compound; functional; closest atomic contact across the interface [Å]; interface dipole [eV]
I4/mcm TiSb2(101) on Ia-3 In2O3(110); r2SCAN+rVV10; 1.73; 0.201
Fm-3m Au(100) on F-43m BP(100); r2SCAN+rVV10; 2.20; -0.159